Q: What does HSE06-D3(BJ)//r2SCAN+rVV10 give for the reaction OH* + AcOH → OAc* + H2O (AcOH = acetic acid) on methylated a-SiO2 (SiOCH model) with 2.8 Si-CH3 and 1.4 OH per nm² (1.45 nm² supercell) (remark: r2SCAN+rVV10 missed its lab check on barriers; a lower, reacted state exists; one patch of a glass that a learned potential made; the slab may have a lower form)?
A: The E_TS − E_IS, with the adsorbed state as initial state (IS) is 0.91 eV.